{"compound": "WTa2S5Te", "space_group": "Cm", "method": "DFT-r2SCAN", "remark": "doubtful: it includes the strain energy of another functional's geometry", "formation energy [eV/atom]": -1.0}
{"compound": "BaCaC4N4S4", "space_group": "C2", "method": "PET-OMAD-S (machine-learned potential)", "formation energy [eV/atom]": -0.4}
{"compound": "ScZrBi", "space_group": "P4/nmm", "method": "MACE-MPA-0 (machine-learned potential)", "formation energy [eV/atom]": -0.5}
{"compound": "CaZn4S4Se", "space_group": "R3m", "method": "PET-OMAD-S+D3(BJ) (machine-learned potential)", "formation energy [eV/atom]": -1.0}
{"compound": "Ca4Ga6O13", "space_group": "I-43m", "method": "DFT-PBEsol", "formation energy [eV/atom]": -2.3}
{"compound": "Au3Zn2Al", "space_group": "Cmmm", "method": "PBEsol+D3(BJ)", "remark": "doubtful: it includes the strain energy of another functional's geometry", "formation energy [eV/atom]": -0.3}
{"compound": "Sr2PdPtP2", "space_group": "Pc", "method": "SOGGA", "formation energy [eV/atom]": -1.0}
{"compound": "Cd5HgZn2Se8", "space_group": "P3m1", "method": "AM05", "remark": "doubtful: it includes the strain energy of another functional's geometry", "formation energy [eV/atom]": -0.5}